Simulation summary

Sc3ZrGe2C2 (P3m1, trigonal); DFT (r2SCAN); main component Vzz of the EFG tensor at Zr: 1.21 ×10²¹ V/m²; η of the EFG at Zr: 0.00; size of the Zr NMR quadrupolar coupling CQ: 5.13 MHz; position of the highest-frequency peak in the zirconium NQR spectrum: 1.54 MHz
PbFCl-type CaBrF (P4/nmm); r2SCAN+rVV10; effective mass of electrons in the (001) plane: 0.57 m_0; effective electron mass in the c direction: 2.1 m_0